compound & space group & theory & remark & formation energy [eV/atom] \\
\hline
ordered In$_{0.5}$Ga$_{0.5}$AsO$_{4}$ & P-1 & optB86b-vdW & doubtful: it includes the strain energy of another functional's geometry & -1.53 \\
Rh2PtInB & P4/mmm & OFR2 & - & -0.39 \\